Simulation summary

According to WC, tistarite (titanium(III) oxide) (+2% biaxial strain in the (0001) plane) (remark: doubtful) has a density of electronic states g(E) within roughly 0.2 eV on either side of the Fermi level of 0.347 states/eV per atom.
According to DFT-LDA, MoWO5 [Amm2, #38] has a density of electronic states g(E) within roughly 0.2 eV on either side of the Fermi level of 0.315 states/eV per atom.
At the GGA-PBE level, B2 NbRu [Pm-3m, #221] shows a density of electronic states g(E) within roughly 0.2 eV on either side of the Fermi level of 1.471 states/eV per atom and a ⟨v_F⟩ of 3.413 10⁵ m/s.
According to GGA-PBEsol, PtNi3Ge2Si2 [Pm, #6] (+4.5% biaxial strain in the (001) plane, other dimensions held) has a density of electronic states g(E) within roughly 0.2 eV on either side of the Fermi level of 0.320 states/eV per atom, a total energy per atom referenced to zero strain of 57.49 meV per atom and an average in-plane stress (tensile positive) of 13.84 GPa.
At the r²SCAN level, CoCuAl4 [P4/mmm, #123] shows a density of electronic states g(E) within roughly 0.2 eV on either side of the Fermi level of 0.470 states/eV per atom.
At the rVV10 level, MoPF [P-6m2] shows a density of electronic states g(E) within roughly 0.2 eV on either side of the Fermi level of 0.799 states/eV per atom, a DOS spin polarization near E_F of 37.65 % and a largest atomic spin magnetic moment of 0.471 Bohr magnetons.
According to GFN1-xTB (tight binding), Ge5C3 [Cm] (+1.5% biaxial strain in the (001) plane) has a density of electronic states g(E) within roughly 0.2 eV on either side of the Fermi level of 0.144 states/eV per atom, a total energy per atom referenced to zero strain of 2.483 meV per atom and an average in-plane stress (tensile positive) of 1.854 GPa.
At the DFT-LDA level, indium monosulfide (InS) [Fm-3m, #225] (on the lattice of InSe) shows a density of electronic states g(E) within roughly 0.2 eV on either side of the Fermi level of 0.580 states/eV per atom and a ⟨v_F⟩ of 6.763 10⁵ m/s.
According to GGA-PBEsol, YNbCS [R3m, #160] has a density of electronic states g(E) within roughly 0.2 eV on either side of the Fermi level of 0.273 states/eV per atom and a ⟨v_F⟩ of 3.445 10⁵ m/s.
According to GGA-PBEsol, FeVAs2 [P-3m1] has a density of electronic states g(E) within roughly 0.2 eV on either side of the Fermi level of 0.928 states/eV per atom, a ⟨v_F⟩ of 2.168 10⁵ m/s, a DOS spin polarization near E_F of -31.67 % and a largest atomic spin magnetic moment of 1.386 Bohr magnetons.
At the GGA-PBEsol level, Pb2TiMnO6 [P4/mmm, #123] shows a density of electronic states g(E) within roughly 0.2 eV on either side of the Fermi level of 0.145 states/eV per atom, a DOS spin polarization near E_F of 94.72 % and a largest atomic spin magnetic moment of 2.358 Bohr magnetons.
At the vdW-DF level, RuNiAl2 [P4/mmm, #123] (at 6 GPa) shows a density of electronic states g(E) within roughly 0.2 eV on either side of the Fermi level of 0.336 states/eV per atom.
At the GGA-PBE level, HfNbN2 [P3m1, #156] shows a density of electronic states g(E) within roughly 0.2 eV on either side of the Fermi level of 0.695 states/eV per atom and a ⟨v_F⟩ of 2.739 10⁵ m/s.
At the r²SCAN level, A15 V3Sb shows a density of electronic states g(E) within roughly 0.2 eV on either side of the Fermi level of 0.525 states/eV per atom.
According to GGA-PBE, CrFeCo4Ge2 [R-3m, #166] (remark: doubtful: the average over energy may be far from the value at the Fermi level itself, and can even change the other way) has a density of electronic states g(E) within roughly 0.2 eV on either side of the Fermi level of 0.420 states/eV per atom and a DOS spin polarization near E_F of 49.53 %.
According to rSCAN, YAl2 [Fd-3m] has a density of electronic states g(E) within roughly 0.2 eV on either side of the Fermi level of 0.529 states/eV per atom.
According to GGA-PBE, C15 ScIr2 [Fd-3m] has a density of electronic states g(E) within roughly 0.2 eV on either side of the Fermi level of 0.671 states/eV per atom.
According to GGA-PBEsol, HfWTiN3 [Imm2, #44] has a density of electronic states g(E) within roughly 0.2 eV on either side of the Fermi level of 0.382 states/eV per atom.
At the DFT-LDA level, Mg4VN4 [P-43m, #215] (+2.4% biaxial strain in the (001) plane) shows a density of electronic states g(E) within roughly 0.2 eV on either side of the Fermi level of 0.361 states/eV per atom, a DOS spin polarization near E_F of 95.40 % and a largest atomic spin magnetic moment of 0.866 Bohr magnetons.
At the GGA-PBEsol level, a freestanding sheet of TaWSe4 shows a density of electronic states g(E) within roughly 0.2 eV on either side of the Fermi level of 0.558 states/eV per atom.
According to GGA-PBE, SrGeS3 [R32, #155] (remark: doubtful) has a density of electronic states g(E) within roughly 0.2 eV on either side of the Fermi level of 0.063 states/eV per atom.
According to rSCAN, Sc2AlRuO6 [R3, #146] has a density of electronic states g(E) within roughly 0.2 eV on either side of the Fermi level of 0.514 states/eV per atom, a DOS spin polarization near E_F of -99.96 % and a largest atomic spin magnetic moment of 0.774 Bohr magnetons.
At the SCAN level, β-nickel monoaluminide shows a density of electronic states g(E) within roughly 0.2 eV on either side of the Fermi level of 0.389 states/eV per atom and a ⟨v_F⟩ of 7.728 10⁵ m/s.
At the TPSS level, TaW4 [C2/m] shows a density of electronic states g(E) within roughly 0.2 eV on either side of the Fermi level of 0.372 states/eV per atom.
At the GGA-PBE level, ordered Ga0.25Al0.75 [C2/m, #12] (+1.5% biaxial strain in the (001) plane) shows a density of electronic states g(E) within roughly 0.2 eV on either side of the Fermi level of 0.407 states/eV per atom, a total energy per atom referenced to zero strain of 2.437 meV per atom and an average in-plane stress (tensile positive) of 1.596 GPa.
At the GGA-PBE level, a freestanding sheet of SbVS4 (on the lattice of SbVSe4) shows a density of electronic states g(E) within roughly 0.2 eV on either side of the Fermi level of 0.447 states/eV per atom, a DOS spin polarization near E_F of 45.96 % and a largest atomic spin magnetic moment of 0.464 Bohr magnetons.
According to GGA-PBE, BaPd2PSb [P4mm] (-1% biaxial strain in the (001) plane) has a density of electronic states g(E) within roughly 0.2 eV on either side of the Fermi level of 0.423 states/eV per atom, a total energy per atom referenced to zero strain of 1.840 meV per atom and an average in-plane stress (tensile positive) of -1.131 GPa.
According to GGA-PBEsol, ordered Mg0.5Zn0.5 [P-6m2, #187] (+1.5% biaxial strain in the (0001) plane) has a density of electronic states g(E) within roughly 0.2 eV on either side of the Fermi level of 0.297 states/eV per atom, a ⟨v_F⟩ of 10.91 10⁵ m/s, a total energy per atom referenced to zero strain of 2.109 meV per atom and an average in-plane stress (tensile positive) of 1.155 GPa.
According to GGA-PBEsol, NiCu7 [C2/m] (-1.2% biaxial strain in the (001) plane) has a density of electronic states g(E) within roughly 0.2 eV on either side of the Fermi level of 0.385 states/eV per atom, a total energy per atom referenced to zero strain of 3.804 meV per atom and an average in-plane stress (tensile positive) of -4.340 GPa.
At the GGA-PBEsol level, Ir2Co5Ni [C2/m] (-0.8% uniaxial strain along [100]) shows a density of electronic states g(E) within roughly 0.2 eV on either side of the Fermi level of 1.267 states/eV per atom, a DOS spin polarization near E_F of -28.30 %, a largest atomic spin magnetic moment of 1.752 Bohr magnetons, a total energy per atom referenced to zero strain of 0.886 meV per atom and a uniaxial stress (tension positive) of -3.069 GPa.
According to GGA-PBE, MnCoSe [F-43m] has a density of electronic states g(E) within roughly 0.2 eV on either side of the Fermi level of 0.610 states/eV per atom, a ⟨v_F⟩ of 2.711 10⁵ m/s, a DOS spin polarization near E_F of 96.95 % and a largest atomic spin magnetic moment of 3.384 Bohr magnetons.
According to GGA-PBE, PtAg [R-3m] (on the lattice of NiAg) has a density of electronic states g(E) within roughly 0.2 eV on either side of the Fermi level of 0.365 states/eV per atom and a ⟨v_F⟩ of 8.541 10⁵ m/s.